Calculated properties

Compound, Space group, System, Functional, net spin moment [μB per atom]
AlGa2Mn3, "Cmmm, no. 65", sheared by +4.5% between the [010] and [001] axes, PBEsol+SOC, 1.25
MnRh2Ga, Fm-3m, -1.5% uniaxial strain along [001], BEEF-vdW, 1.05
AlNiF6, "C2/m, no. 12", -, HSE06, 0.12
RhIrCoW, "I-4m2, no. 119", -, PBEsol, 0.37